SiH3Cl(a) → SiH3(a) + Cl(a) on Si-terminated CoSi2(111) predosed to a coverage of 5.4 Co atoms/nm² (lateral cell area: 1.12 nm²) was studied in r2SCAN+rVV10//rev-vdW-DF2 (remark: the same calculation in rev-vdW-DF2 missed its lab check on clean surfaces' barriers; may include the slab's own magnetism; an adsorbed state may be short-lived; it may split as it lands; the barrier may be too low, as DFT didn't follow the whole path), where its E_a from the adsorbed reactant equals 0.43 eV.

A surface Zn atom (bonded to 4 O, and to O of the adsorbate; 1.4 Å below the adsorbate-free surface's top heavy atom) beside reacted HCOOH (split into CHO2 (on Zn) and H (on O)) on hydroxylated wurtzite ZnO(10-10) with 3.0 on-top OH, 3.0 μ-OH and 3.0 H2O per square nanometre (adsorbate coverage of 0.75 per nm²) was studied in PBEsol ΔSCF on r2SCAN+rVV10 geometries (remark: other products may be lower), where its Zn 2p3/2 CLS relative to the substrate component equals 0.43 eV.

a single interstitial Cu atom in a-TaC (relaxation started from the biggest holes in the network, averaged over sites) was studied in PBEsol on r2SCAN geometries (remark: the same calculation in r2SCAN missed its lab check; a learned potential made the glass; other atoms move most in some hops; an estimate, as the glass settled further at some sites; the glass settled further at some sites; single hops understate the barrier to diffusion), where its E_sol at the TS of the minimum-barrier hop (vs. bulk Cu) equals 0.94 eV.

an extra hydrogen atom in an interstitial position near the SiO2/SiC(11-20) boundary (4H polytype) (4.3 Å into the amorphous SiO2 from interface 1, bonded to 1 O at charge +1, bonded to 1 Si at charge -1, Fermi level at the VBM of 4H-SiC, against H2 molecules) was studied in r2SCAN meta-GGA (remark: one site in one model; not checked against measurements), where its defect formation energy in charge state -1 equals 3.44 eV.